First-principles data

1. monoclinic C7H3IN4 [P2_1], at 4.5 GPa: BEEF-vdW (remark: doubtful) conduction-band effective mass 3.05 m_e
2. monoclinic VHg [P2_1/m]: PBEsol formation energy from the elements 0.24 eV/atom
3. γ-InSe, ε_[1-100] = -2%, uniaxial: HSE06+D3 volume per atom 29.8 Å³ per atom
4. SrTa2O6 [P4/mmm], +2% biaxial strain in the (001) plane, other dimensions held: HSE06 average nearest-neighbour interatomic distance 2.067 angstrom, shortest Ta–neighbor distance in the first coordination shell 1.917 angstrom, distance from Ta to its farthest first-shell neighbor 2.062 angstrom